First-principles data

1. TaW₂ReS₈ in P6̄m2: DFT (PBEsol) calculated band gap 0.0 eV
2. tetragonal hafnia: HSE06 hybrid DFT calculated band gap 6.3 eV; vs measured: HfO2 (phase not stated): band gap 5.65 eV (indirect)
3. Sr3ZrTi2O9 in P-3m1, +3% uniaxial strain along [0001]: DFT (PBE) calculated band gap 2.2 eV
4. K3W4O12 in Im-3m, -2% uniaxial strain along [001]: r2SCAN meta-GGA calculated band gap 0.0 eV